Task: estimate the G0W0@r²SCAN result for monoclinic Ca2Ti3O8 in C2/m (start: r²SCAN).
Answer: minimum direct band gap E_g (G0W0 on r2SCAN) 5.07 eV and minimum direct gap minus fundamental gap from G0W0 on top of r2SCAN 0.18 eV

Task: estimate the G0W0@r²SCAN result for orthorhombic Sr2CaPd3O6 in Fmmm.
Answer: minimum direct band gap E_g (G0W0 on r2SCAN) 2.97 eV and minimum direct gap minus fundamental gap from G0W0 on top of r2SCAN 0.12 eV

Q: What does G0W0@r²SCAN give for monoclinic ScB3O6 in C2 (start: r²SCAN)?
A: The minimum direct band gap E_g (G0W0 on r2SCAN) is 8.45 eV and the minimum direct gap minus fundamental gap from G0W0 on top of r2SCAN is 0.29 eV.

Q: What does G0W0@r²SCAN give for Al2Si2O7 in C2/c (start: r²SCAN)?
A: The minimum direct band gap E_g (G0W0 on r2SCAN) is 8.87 eV and the minimum direct gap minus fundamental gap from G0W0 on top of r2SCAN is 0.00 eV.